Simulation summary

## CuO (copper(II) oxide) [P4₂/mmc], Pd_Cu defect, x_Pd = 25%
LAK results
near-Fermi-level density of states (DOS, window half-width ≈ 0.4 eV): 0.547 states/eV per atom

## AgCo₄Se₈ [I4̄m2], V_Se⁰ defect (3-fold site), 26-atom host supercell
DFT-r2SCAN results
near-Fermi-level density of states (DOS, window half-width ≈ 0.4 eV): 0.553 states/eV per atom

## Mg4Pt2Ag [R-3m]
DFT-r2SCAN results
near-Fermi-level density of states (DOS, window half-width ≈ 0.4 eV): 0.327 states/eV per atom

## NbTa₂Hf₃C₆ [P3m1]
r2SCAN+SOC results
near-Fermi-level density of states (DOS, window half-width ≈ 0.4 eV): 0.240 states/eV per atom

## ZrHfC [P3m1]
DFT-r2SCAN results
near-Fermi-level density of states (DOS, window half-width ≈ 0.4 eV): 0.681 states/eV per atom

## SnGe7 [Imm2], Al substituting for Ge (site 7 of 7), 1 in 28
HISS results
near-Fermi-level density of states (DOS, window half-width ≈ 0.4 eV): 0.103 states/eV per atom

## Au2In3 [P-3m1]
DFT-PBEsol results
near-Fermi-level density of states (DOS, window half-width ≈ 0.4 eV): 0.358 states/eV per atom

## Sn₂SiGeTe₆ [P31m]
r2SCAN+rVV10 results
near-Fermi-level density of states (DOS, window half-width ≈ 0.4 eV): 0.328 states/eV per atom
mixing energy relative to SnSiTe₃ and SnGeTe₃ in the P3̄1m structure: 0.701 meV per atom

## indium(III) antimonide-IV [Cmcm]
DFT-r2SCAN results
remark: doubtful: this method may have relaxed the cell to another structure than the given one
near-Fermi-level density of states (DOS, window half-width ≈ 0.4 eV): 0.374 states/eV per atom

## In₂Pt₉W [P4/mmm], Zn_Pt defect (site 1 of 4), x_Zn = 5.56%
DFT-PBEsol results
near-Fermi-level density of states (DOS, window half-width ≈ 0.4 eV): 0.522 states/eV per atom

## W₄NbTiN₆ [Pmm2], V_Ti⁰ defect, 48-atom host supercell
DFT-r2SCAN results
near-Fermi-level density of states (DOS, window half-width ≈ 0.4 eV): 0.346 states/eV per atom

## D024 Pd₃Ti, Li_Pd defect (site 2 of 2), on 1 of 36 sublattice sites
DFT-r2SCAN results
near-Fermi-level density of states (DOS, window half-width ≈ 0.4 eV): 0.524 states/eV per atom